{"compound": "*CH3C → *CH2C + *H over Ru(10-15)", "method": "harmonic transition-state theory on rev-vdW-DF2", "remark": "this method missed its lab check on barriers", "log10 kf(200 °C) in s⁻¹": 8.3, "log10 kf(300 °C) in s⁻¹": 9.0, "log10 kf(400 °C) in s⁻¹": 9.5, "log10 of the backward rate constant in site⁻¹ s⁻¹ at 300 °C and unit coverages": 4.4}
{"compound": "the reaction Mo((CH3)3CN)2(N(CH3)2)2* → Mo((CH3)3CN)2(N(CH3)2)* + N(CH3)2* on Mo(110) precovered with 3.4 C2H5 per nm²", "system": "1.75 nm² cell", "method": "harmonic transition-state theory on RPBE//rev-vdW-DF2", "remark": "the layer rearranges into a higher form than its reference, and a lower one may exist; the barrier may be too high, as the path starts above the reactants' lowest state; may be too fast, as any rise to the separated fragments isn't counted; the reactant is unbound in this method, so this means little", "log10 kf(200 °C) in s⁻¹": 13.0, "log10 kf(300 °C) in s⁻¹": 13.1, "log10 kf(400 °C) in s⁻¹": 13.1}
{"compound": "reaction Ti(C6H6)* → Ti* + C6H6* on Si-terminated C49-TiSi2(021) (axes a < c < b)", "method": "harmonic transition-state theory on optB88-vdW//rev-vdW-DF2", "remark": "the same calculation in rev-vdW-DF2 missed its lab check on barriers; only an estimate, as no saddle converged", "log10 kf(200 °C) in s⁻¹": -7.8, "log10 kf(300 °C) in s⁻¹": -4.0, "log10 kf(400 °C) in s⁻¹": -1.3, "log10 of the backward rate constant in site⁻¹ s⁻¹ at 300 °C and unit coverages": 8.5}
{"compound": "the reaction Ir(MeCp)(cod)* + O* → Ir(cod)* + cyclo[C(CH3)(O)CHCHCHCH]* on Ir(211) precovered with 7.7 O per nm²", "system": "1.82 nm² cell, cod: 1,5-cyclooctadiene", "method": "harmonic transition-state theory on r2SCAN+rVV10//rev-vdW-DF2", "remark": "the same calculation in rev-vdW-DF2 missed its lab check on clean surfaces' barriers; an adsorbed state may be short-lived; the path may rise further; the barrier may be too low, as DFT didn't follow the whole path; only an estimate, as no saddle converged; may be too fast, as any rise to the separated fragments isn't counted", "200 °C forward rate constant per site at unit coverages, log10(k/s⁻¹)": -9.7, "300 °C forward rate constant per site at unit coverages, log10(k/s⁻¹)": -6.2, "400 °C forward rate constant per site at unit coverages, log10(k/s⁻¹)": -3.7}
{"compound": "*NHNH → *NHN + *H over Rh(211)", "method": "harmonic transition-state theory on rev-vdW-DF2", "remark": "this method missed its lab check on barriers", "log10 kf(200 °C) in s⁻¹": 4.7, "log10 kf(300 °C) in s⁻¹": 6.3, "log10 kf(400 °C) in s⁻¹": 7.4, "log10 of the backward rate constant in site⁻¹ s⁻¹ at 300 °C and unit coverages": 2.2, "common logarithm of the reaction probability per molecule striking the surface from the gas at 300 °C": 0.0}
{"compound": "the reaction SiClCH3* → SiCH3* + Cl* on Si-terminated tetragonal MoSi2(112)", "method": "harmonic transition-state theory on RPBE//rev-vdW-DF2", "log10 kf(200 °C) in s⁻¹": 9.1, "log10 kf(300 °C) in s⁻¹": 9.7, "log10 kf(400 °C) in s⁻¹": 10.1}
{"compound": "reaction ScBr* → Sc* + Br* on Al/Sc-terminated Al3Sc(111) precovered with 12.1 N per nm²", "system": "in-plane cell area 1.16 nm²", "method": "harmonic transition-state theory on r2SCAN+rVV10//rev-vdW-DF2", "remark": "the same calculation in rev-vdW-DF2 missed its lab check on clean surfaces' barriers; the surface itself rearranges; the layer rearranges into a higher form than its reference, and a lower one may exist; the layer has a lower arrangement that the search missed; the barrier may be too high, as the path starts above the reactants' lowest state; the saddle has no imaginary mode on a rigid slab; may include a further rebuilding of the surface", "log10 kf(200 °C) in s⁻¹": 2.9, "log10 kf(300 °C) in s⁻¹": 4.5, "log10 kf(400 °C) in s⁻¹": 5.7}
{"compound": "reaction CH3NCH(a) → CH3NC(a) + H(a) on Al-terminated γ-TiAl(110)", "method": "harmonic transition-state theory on RPBE//rev-vdW-DF2", "log10 kf(200 °C) in s⁻¹": 11.7, "log10 kf(300 °C) in s⁻¹": 12.0, "log10 kf(400 °C) in s⁻¹": 12.2, "log10 of the backward rate constant in site⁻¹ s⁻¹ at 300 °C and unit coverages": 7.6}
{"compound": "fragmentation of surface-bound Mo((CH3)3CNH)(NH3) into Mo(NH3) and (CH3)3CNH adsorbates on Mo/N-terminated beta-Mo2N(001)", "method": "harmonic transition-state theory on optB88-vdW//rev-vdW-DF2", "remark": "the same calculation in rev-vdW-DF2 missed its lab check on barriers", "log10 kf(200 °C) in s⁻¹": 5.7, "log10 kf(300 °C) in s⁻¹": 7.1, "log10 kf(400 °C) in s⁻¹": 8.1, "log10 of the backward rate constant in site⁻¹ s⁻¹ at 300 °C and unit coverages": 9.3}
{"compound": "the reaction Ti(CH3)2(Cp)* → Ti(CH3)(Cp)* + CH3* on N/Ti-terminated TiN(100)", "method": "harmonic transition-state theory on optB88-vdW//rev-vdW-DF2", "remark": "the same calculation in rev-vdW-DF2 missed its lab check on barriers", "log10 kf(200 °C) in s⁻¹": 1.7, "log10 kf(300 °C) in s⁻¹": 3.7, "log10 kf(400 °C) in s⁻¹": 5.1, "log10 of the backward rate constant in site⁻¹ s⁻¹ at 300 °C and unit coverages": 7.0}
{"compound": "CH3NH* → CH3N* + H* on the Si-terminated TaSi2(10-12) surface", "method": "harmonic transition-state theory on optB88-vdW//rev-vdW-DF2", "remark": "the same calculation in rev-vdW-DF2 missed its lab check on barriers", "log10 kf(200 °C) in s⁻¹": 2.6, "log10 kf(300 °C) in s⁻¹": 4.5, "log10 kf(400 °C) in s⁻¹": 5.9, "log10 of the backward rate constant in site⁻¹ s⁻¹ at 300 °C and unit coverages": 1.1}
{"compound": "CHNH2(ads) → CNH2(ads) + H(ads) on Ni-terminated δ-Ni2Si(100) (axes b < a < c)", "method": "harmonic transition-state theory on optB88-vdW//rev-vdW-DF2", "remark": "the same calculation in rev-vdW-DF2 missed its lab check on barriers", "log10 kf(200 °C) in s⁻¹": 6.5, "log10 kf(300 °C) in s⁻¹": 7.9, "log10 kf(400 °C) in s⁻¹": 8.8, "log10 of the backward rate constant in site⁻¹ s⁻¹ at 300 °C and unit coverages": 10.8}